Simulation summary

[optB88-vdW] Ga₂Al₃N₄P in R3m, As dopant on a N site (site 3 of 4), on 1 of 12 sublattice sites (remark: doubtful: it includes the strain energy of another functional's geometry): substitutional energy = 2.6 eV
[HSE06 hybrid DFT] Pb₃S₂I₂ in C2/m: cell volume per atom = 36 Å³/atom
[HISS] MgVRu₂(110) surface in P4/mmm, 8.4 Å thin film: DOS near EF (about ±0.2 eV) = 0.457 states/eV per atom
[DD-RSH-CAM] brownmillerite-type Ca₂Al₂O₅, Pd dopant on an Al site (4-fold site), on 1 of 8 sublattice sites: calculated ε(lowest unoccupied) − ε(highest occupied) = 3.654 eV, net spin magnetic moment per cell = 1 μ_B, maximum spin magnetic moment on a single atom = 0.582 μ_B
[HSE12s] Ti2NbIn in Cmcm, (001) surface, 9.4 Å film (remark: doubtful: it includes the strain energy of another functional's geometry): specific surface energy = 2.0 J/m²
[r2SCAN meta-GGA] Cs3KH4S2Se2 in P1: K–neighbour distance averaged over the 10 closest atoms = 3.492 angstrom
[r2SCAN meta-GGA] SrCaZn₂As₃ in P1̄: unit-cell parameter a = 4.252 angstrom, unit-cell edge length b = 8.222 angstrom, c-axis length = 9.712 angstrom
[DFT (PBEsol)] Ti4Co5Ag in P4/mmm, (101) surface, 11.7 Å film: DOS near EF (about ±0.2 eV) = 0.836 states/eV per atom, spin polarization near the Fermi level = -1.99 %, maximum spin magnetic moment on a single atom = 0.822 μ_B
[rev-vdW-DF2] ordered Sn₁.₅Ge₂.₅C in Imm2 (remark: without LO-TO splitting): ω_max(Γ) = 454 cm⁻¹
[r2SCAN meta-GGA] LiRhSe₂ in P3̄m1: orientationally averaged effective hole mass (harmonic average) = 0.869 m_e
[r2SCAN+rVV10] Rb₂MoBr₅I in I4mm, neutral antisite I on the Br sublattice (5-fold site), 36-site supercell, all Δμ = 0 relative to the elemental phases: formation energy E_f = 0.5 eV
[HISS] V₆WGe in Amm2: DOS near EF (about ±0.4 eV) = 0.753 states/eV per atom
[HSE12s] WMoS₃Se in P3̄m1, As dopant on a Se site, on 1 of 6 sublattice sites (remark: doubtful): calculated maximum gap around the Fermi energy = 0.999 eV, net spin magnetic moment per cell = 0.500 μ_B, maximum spin magnetic moment on a single atom = 0.147 μ_B
[PET-MAD-S 1.6 (machine-learned potential)] Sc₃RuGa₂Al₂Zn in Amm2: bulk modulus B0 = 88 GPa
[DFT (PBEsol)] Pt₂Ni₅(100) surface in C2/m, 4.0 Å thin film: DOS near EF (about ±0.2 eV) = 1.835 states/eV per atom, spin polarization near the Fermi level = -77.40 %, maximum spin magnetic moment on a single atom = 0.871 μ_B
[DFT (PBEsol)] LaCuIrGe2 in I-4m2, Rh substituting for Ir, 1 in 5: substitutional energy = -0.4 eV